DFT (r2SCAN) gives Sc2MgSb2Te in Immm a total magnetic moment per atom of 0.0 μB per atom. DFT (r2SCAN) predicts that Zr3Fe4Al12 intermetallic in P63/mmc (remark: the magnetic order is undecided) has a total magnetic moment per atom of 0.0 μB per atom. DFT (r2SCAN) gives Ca3MgSi4O12 in Ia-3 a total magnetic moment per atom of 0.0 μB per atom. r2SCAN+rVV10 predicts that CsHfZrTi4GaSi9Te2 in Pm has a total magnetic moment per atom of 0.0 μB per atom. r2SCAN+rVV10 predicts that Pt2MoP7F24 in R3m (remark: the magnetic order is undecided) has a total magnetic moment per atom of 0.1 μB per atom. hybrid DFT (HSE06) gives Be2Si3CN4 in P-4m2 a total magnetic moment per atom of 0.0 μB per atom. DFT (PBEsol) predicts that CaMgCu2Al2 intermetallic in Cmmm has a total magnetic moment per atom of 0.0 μB per atom. r2SCAN+rVV10 gives CsPt2Zn2 intermetallic in I4/mmm a total magnetic moment per atom of 0.0 μB per atom. DFT (r2SCAN) predicts that CaAuTlIn in Pmma has a total magnetic moment per atom of 0.0 μB per atom. hybrid DFT (HSE06) gives Sr9Ta5TeO24 in P1 a total magnetic moment per atom of 0.0 μB per atom. r2SCAN+rVV10 gives LiPdF6 in R-3 a total magnetic moment per atom of 0.1 μB per atom. DFT (r2SCAN) predicts that NiBe3 intermetallic in I4/mmm has a total magnetic moment per atom of 0.0 μB per atom. r2SCAN+rVV10 gives W2Te3Se in P3m1 a total magnetic moment per atom of 0.0 μB per atom. DFT (r2SCAN) gives Na6MgScAl3SnO12 in C2 a total magnetic moment per atom of 0.0 μB per atom. DFT (r2SCAN) predicts that KAlTaO3F3 in I212121 has a total magnetic moment per atom of 0.0 μB per atom. DFT (LDA) predicts that Ir9Pt12Cu2Zn4 intermetallic in P-31m has a total magnetic moment per atom of 0.0 μB per atom.